First-principles data

When the (Ge_Zr + Zr_Ge) defect complex in CaZrGeO5 (No. 2) (charge: 0) is calculated with r2SCAN meta-GGA, the site-exchange energy for two neighboring atoms is 1.60 eV. When a Sr2Bi2O5(100) slab (No. 62) (O termination above Bi, from the bulk band edges) is calculated with r2SCAN meta-GGA, the IP is 5.21 eV. We ran HSE06 hybrid DFT on Al on the Zr site in Hf3ZrO8 (No. 2) and found that its (+/-) CTL above the VBM is 1.02 eV and its (+/-) CTL below the CBM is 4.49 eV. When In3(PO4)2 (No. 220) is calculated with r2SCAN meta-GGA, the P–O nearest-neighbor distance is 1.53 angstrom and the In–O nearest-neighbor distance is 2.10 angstrom.